formula; space group; system; functional; remark; ⁶⁷Zn isotropic hyperfine interaction A_iso [MHz]; ⁶⁷Zn anisotropic hyperfine constant b (A∥ = a + 2b) [MHz]
wurtzite zinc oxide; P6_3mc; Pt-for-Zn substitution (Pt_Zn), charge +2, spin 1, about C3v symmetry, nucleus: Zn with 4 O at 1.92 to 2.07 Å, 3.04 Å from the atom with the most spin, mean of 3 alike; r2SCAN on HSE06 geometries; "the ground state is unsure; the isotropic part lacks core polarization"; -2.85; 0.06
IGZO; P2/m; H-vacancy pair (H_i–v_Zn), Ga and Zn ordered in rows, charge 0, spin 1/2, about C1 symmetry, nucleus: Zn with 4 O at 1.97 to 2.00 Å, 2.0 Å from the atom with the most spin; r2SCAN on HSE06 geometries; "this charge is never the stable one; the isotropic part lacks core polarization"; -17.9; -1.66
diamond cubic silicon; Fd-3m; vacancy-Zn pair (v_Si–Zn_Si), charge -1, spin 1/2, about Cs symmetry, nucleus: Zn with 6 Si at 2.72 to 2.78 Å, part of the defect, 2.78 Å from the atom with the most spin; PBEsol on HSE06 geometries; the isotropic part lacks core polarization; -17.3; 1.59